Calculated properties

At the GGA-PBE level, Zn2SSe in P3m1 (P3m1 order with 25% unlike pairs) (remark: doubtful: it includes the strain energy of another functional's geometry) shows an E − E(P3m1 order, 38% unlike pairs) of -0.155 meV/atom.

At the MACE-MPA-0+D3(BJ) (machine-learned potential) level, HfSSe in P-3m1 (P-3m1 order with 12% unlike pairs) shows an E − E(P3m1 order, 38% unlike pairs) of 2.831 meV/atom.

According to r2SCAN meta-GGA, ordered Mg0.5Zn0.5O in P3m1 (P3m1 order with 12% unlike pairs) (remark: doubtful: it includes the strain energy of another functional's geometry) has an E − E(P3m1 order, 38% unlike pairs) of 2.863 meV/atom.

At the GGA-PBE level, Mg3Zn5O8 in P3m1 (P3m1 order with 25% unlike pairs) (remark: doubtful: it includes the strain energy of another functional's geometry) shows an E − E(P3m1 order, 38% unlike pairs) of 1.860 meV/atom.